{"formula": "6-layer WSe2 with the layer registry AbA/BcB/CaC/BcB/CaC/AbA", "case": "stacking notation starts at the bottom, capitals mark anions", "xc": "r²SCAN+rVV10", "lattice const. (fixed to the 1L value) [angstrom]": 3.303, "potential step (top vacuum minus bottom vacuum) [mV]": -145.7, "OOP 2D polarization (positive when pointing up) [pC/m]": -1.29}